formula & symmetry & system & theory & remark & result \\
\hline
surface reaction CH3Cl* → CH3* + Cl* on the Si-terminated MnP-type RhSi(011) surface (axes b < a < c) & - & - & r2SCAN+rVV10//rev-vdW-DF2 & not checked against measurements & ΔE_rxn (species adsorbed separately) -2.14 eV \\
gaseous C2F3Br & - & name: bromotrifluoroethylene & binary-encounter-Bethe (BEB) theory on Hartree-Fock orbitals with an ωB97M-V threshold & not checked against measurements & electron collisional ionisation rate coefficient in a Maxwellian plasma with kT_e = 2 eV 1.6e-16 m³/s; electron collisional ionisation rate coefficient in a Maxwellian plasma with kT_e = 3 eV 1.3e-15 m³/s; electron collisional ionisation rate coefficient in a Maxwellian plasma with kT_e = 5 eV 9e-15 m³/s; electron collisional ionisation rate coefficient in a Maxwellian plasma with kT_e = 10 eV 5.1e-14 m³/s \\
splitting of Mo(PF3)5* into Mo(PF3)4* and PF3* on the tetragonal MoSi2(112) surface with silicon as the outermost layer & - & - & harmonic transition-state theory on r2SCAN+rVV10//rev-vdW-DF2 & the same calculation in rev-vdW-DF2 missed its lab check on barriers & log10(k_f/s⁻¹) at 200 °C -1.0; log10(k_f/s⁻¹) at 300 °C 1.7; log10(k_f/s⁻¹) at 400 °C 3.5 \\
amorphous In-Ga oxide (In:Ga = 2:1) & - & Ga atom (bonded to 4 O; 3.96 Å from the defect) at an O vacancy holding one H (charge +1; as H on metal; the missing O was bonded to 3 In and 1 Ga; nearest metals In at 2.1 Å, Ga at 2.1 Å, In at 2.4 Å, In at 2.6 Å and In at 3.3 Å) & r2SCAN meta-GGA & not checked against measurements; a learned potential made the glass; without the cell's charged background, about 0.2 eV higher per unit of positive charge; with the core hole its sign may differ & Ga 1s binding energy shift in the initial-state approximation, relative to the Ga mean in the pristine film -0.06 eV; initial-state Ga 1s core-level binding energy shift relative to the same atom in the defect-free structure -0.17 eV \\
ZnO & P6_3mc & (0001) Shockley partial with b = 1/3⟨1-100⟩ and 90° character, Burgers vector 1/3⟨1-100⟩, line along ⟨11-20⟩, glide plane (0001), core structure: glide set, unreconstructed, dipole array with cores 15 Å apart & HSE06 on r2SCAN geometries & this method missed its lab check; the cell has little or no gap, so it may not be converged; an electronic state is unsure; bands overlap or are partly filled & highest occupied electronic state of the two cores, referenced to the bulk valence band edge (bulk E_g = 2.54 eV) 1.73 eV; LUMO energy above the bulk valence-band edge, both cores considered, with a bulk bandgap of 2.54 eV 1.71 eV \\
TaCl3_ads → TaCl2_ads + Cl_ads on silicon-terminated TaSi2(10-12) & - & - & harmonic transition-state theory on RPBE//rev-vdW-DF2 & may be bound too weakly, as this method favours another spin; the saddle is mainly another motion than the bond's breaking & log10 of the reverse reaction rate per site in s⁻¹ at unit coverages and 300 °C 8.4; log10 of the reaction probability per incident gas molecule at 300 °C 0.0 \\
gas-phase reaction BiH2(NMe2) → BiH + HNMe2 & - & - & PBE0-D3(BJ) & not checked against measurements; spin-orbit coupling is treated only roughly & reaction enthalpy at 298 K -18.3 kJ/mol; ΔS_rxn at 298 K and 1 bar 132 J/(mol K) \\
perovskite SrTiO3 with 3 Ba for Sr in 4 formula units & - & lowest arrangement found, (001) film at +1% biaxial strain, space group Pmm2 & r2SCAN+rVV10 & not checked against measurements; for one orientation of the dopants & average bond length d_av of Ba 2.825 angstrom; shortest Ba bond length 2.754 angstrom; effective coordination number (ECoN) of Ba 11.9; maximum deviation of barium from its ideal crystallographic position 0.10 angstrom; average bond length d_av of Sr 2.782 angstrom; shortest Sr bond length 2.662 angstrom \\
a 2-atom W cluster on chlorinated monoclinic HfO2(-111), with 2.3 terminal Cl and 6.9 bridging Cl per nm² & - & lowest form found, including any reaction with the surface & r2SCAN+rVV10 & this method missed its lab check; may include a change of the surface itself; it reacts with the surface, and a lower structure may well be missing & binding energy per atom relative to isolated adatoms (positive = bound) 0.54 eV; formation energy per atom with respect to bulk metal 4.34 eV; binding energy per atom relative to free atoms (positive = bound) 4.02 eV \\
monoclinic Ga2O3 & - & native oxygen interstitial (O_{i}), charge +1, spin 1/2, about C1 symmetry, nucleus: Ga with 6 O at 1.90 to 2.03 Å, 2.0 Å from the atom with the most spin & PBEsol on HSE06 geometries & - & e²qQ/h for ⁶⁹Ga -5.22 MHz; integrated spin magnetization in the atom's Voronoi volume 0.002 electrons \\
bare h-La2O3(0001) & - & O atom (in ClMoO2; bonded to Mo, and to La of the surface; one of 2 alike) of the adsorbed product of the step MoO2Cl2 → MoO2Cl* + Cl*, adsorbed at a surface density of 0.83 × 10¹⁴ per cm² & PBEsol ΔSCF on r2SCAN+rVV10 geometries & its lab check passed, but had no case like this; the substrate's O line converged slowly; the product may have lower forms; a little less sure, as it converged slowly & binding energy offset of the oxygen 1s photoemission peak from the substrate's own peak 1.03 eV \\
cyclo-C(CH2CH3)(O)CHCHCHCHCH adsorbed on Mo(110) & - & - & rev-vdW-DF2 & - & Bader net charge Q_ads -1.62 e; ΔWF on adsorption, 1.12 nm² per adsorbate -0.80 eV; highest harmonic vibrational frequency of the adsorbate 3051 1/cm \\
gas-phase reaction WHCl4 → WCl3 + HCl & - & - & transition-state theory on ωB97M(2)//PBE0-D3(BJ) & not checked against measurements; the products need a change of spin & log10 of the first-order rate coefficient at the high-pressure limit, in s⁻¹, at 200 °C -5.7; log10 of the first-order rate coefficient at the high-pressure limit, in s⁻¹, at 300 °C -2.2; log10 of the first-order rate coefficient at the high-pressure limit, in s⁻¹, at 400 °C 0.2 \\
tetragonal ZrO2 & - & cobalt interstitial defect (Co_{i}) & HSE06 hybrid DFT & - & nearest-neighbor Co-O distance (charge state +7) 1.72 angstrom; nearest-neighbor Co-O distance (charge state +6) 1.77 angstrom; nearest-neighbor Co-O distance (charge state +5) 1.83 angstrom; nearest-neighbor Co-O distance (charge state +3) 1.88 angstrom; nearest-neighbor Co-O distance (charge state +2) 1.99 angstrom; nearest-neighbor Co-O distance (charge state +1) 2.06 angstrom \\
amorphous oxide with a metal composition of In:Ga:Zn = 3:1:2 & - & O atom (bonded to 1 In and 3 Zn; to 1 In and 2 Zn without the defect; 3.33 Å from the defect) at interstitial H (charge -1; as a hydroxyl; nearest metals Zn at 2.5 Å, Ga at 2.6 Å, Zn at 2.6 Å, Zn at 2.6 Å and In at 2.7 Å) & r2SCAN meta-GGA & not checked against measurements; a learned potential made the glass; it may ionize in a larger cell; metals trap two of the electrons, and in HSE06 such forms are almost never as stable as charge +1; includes a lasting rearrangement of the glass; without the cell's charged background, about 0.2 eV higher per unit of positive charge; with the core hole its sign may differ & O 1s binding energy shift in the initial-state approximation, relative to the O mean in the pristine film 0.21 eV; initial-state O 1s core-level binding energy shift relative to the same atom in the defect-free structure 0.55 eV \\
H at an interstitial site in amorphous In-Zn oxide (In:Zn = 5:1 at. ratio) & - & 174-atom cell, configuration 3 & HISS & a learned potential made the glass; not checked against measurements & charge transition level ε(+1/-1) below the CBM using the lowest-energy site of each charge state (-1 state restricted to the hydride) -0.91 eV; E_c − E(+1/-1), lowest-energy site for each charge state -0.14 eV \\